First-principles data

Within r2SCAN, the point defect H_i in WMo [Fd-3m] is found to have a binding energy Eb of one inserted H atom of -0.76 eV, a lattice volume expansion due to a single hydrogen interstitial of 2.9 Å³ and a change in total magnetic moment of the cell on adding one H atom of 0.00 μ_B.

Hf2ZrAs [Cmcm] was studied in r2SCAN, where its formation energy from the elements equals -0.8 eV/atom.

the (10-10) Er2CoGa3 surface [P63/mmc] was studied in r2SCAN, where its surface energy γ equals 1.7 J m-2.

Within r2SCAN, the (110) surface of BaPbCl2F2 [P4mm] is found to have a surface energy γ of 0.4 J m-2.

Within r2SCAN, Mg4PdGa [I422] is found to have a theoretical density of 3.95 g/cm^3, an E_hull (compound itself excluded from the hull) of -8 meV per atom, an E_coh of 2.66 eV/atom and a total density of states (TDOS) at EF of 0.31 per eV per atom.

Within r2SCAN, the (111) surface plane of Co2P (dicobalt phosphide) [P-6] is found to have a surface energy γ of 1.7 J m-2.

Within r2SCAN+rVV10, the (22-1) surface of Ca2V3O8 [C2/m] is found to have a surface energy γ of 1.0 J m-2.

InGa2AlO6 [C2/c] was studied in DD-RSH-CAM with spin-orbit coupling, where its calculated bandgap energy equals 5.4 eV.

Mg2Zn3SeS4 [I-4m2] was studied in r2SCAN, where its theoretical density equals 3.51 g/cm^3, its E_hull (compound itself excluded from the hull) equals 40 meV per atom and its E_coh equals 3.40 eV/atom.

Within r2SCAN, Zr4PdCu3 [Cm] is found to have a total magnetic moment per atom of 0.0 μB/atom.

Li32Ta31VO64 [P-6m2] was studied in r2SCAN, where its formation energy from the elements equals -2.6 eV/atom.

TiZn2Ge [P4/mmm] was studied in PBEsol, where its G equals 70 GPa and its Young's modulus equals 175 GPa.